Ga2BAs3 [P3m1] by PBE0 -> calculated widest gap near the Fermi level 1.554 eV, calculated gap between filled and empty levels 1.554 eV
(11-20) KO3Br surface [R3m], 11.8 Å film by WC -> electron affinity 2.52 eV
Rb2MoAgCl6 [Fm-3m] by vdW-DF-C09 -> largest spin moment on one atom 2.468 μB
NbTiO4 [Cmmm] by DFT (PBEsol) -> lattice constant a 6.620 Å, lattice constant b 6.755 Å, lattice constant c 2.956 Å, density 5.144 g/cm³, mean distance to the nearest neighbour 1.982 Å, shortest distance between two atoms 1.970 Å
Tl3AsSe3 [R3m], neutral As(Se) center, 28-atom cell by DFT (PBE) -> net spin moment of the cell 0.999 μB, largest spin moment on one atom 0.239 μB
(001) C49 ZrSi2 surface, 3.7 Å film by DFT (PBE) -> surface energy 1.55 J/m²
SnGe9 [Cm], neutral Va(Ge) center (site 7 of 9), 30-atom cell by DFT (PBE) -> mean outward shift of the defect site's first shell of neighbours -0.501 Å, largest shift of a host atom 1.855 Å
Tl4HF3, sheet by HSE03 -> calculated band gap 2.44 eV
CuBiOTe [P4/nmm], F(O) center, 1 in 8 by SevenNet-0 (machine-learned potential) -> substitution energy -0.13 eV
InScN2 [P3m1] by DFT (PBEsol) -> calculated widest gap near the Fermi level 1.440 eV, calculated gap between filled and empty levels 1.440 eV
TiTaCo2Si2 [Pmn2_1] by DFT (PBEsol) -> lattice constant a 3.640 Å, lattice constant b 6.112 Å, lattice constant c 6.896 Å, density 8.720 g/cm³, mean distance to the nearest neighbour 2.369 Å, shortest distance between two atoms 2.255 Å
vacancy-ordered double perovskite Cs2PtBr6 [Fm-3m], (110) surface, 7.8 Å film by r2SCAN meta-GGA -> surface energy 0.12 J/m²
NiAgIn3 [P3m1] by PET-OMat-S (machine-learned potential) -> energy of formation -0.06 eV per atom
CoNiGeSi [Pmm2] by DFT (PBE) -> transverse speed of sound in a polycrystal 2.582 km/s, elastic Debye temperature 375.5 K
MoP [P-6m2], (11-20) surface, 8.0 Å film by optB88-vdW -> work function 4.73 eV
Hf3SSe4Te [P3m1], Br(Te) center, 1 in 4 by DFT-LDA (remark: doubtful: it includes the strain energy of another functional's geometry) -> substitution energy -1.19 eV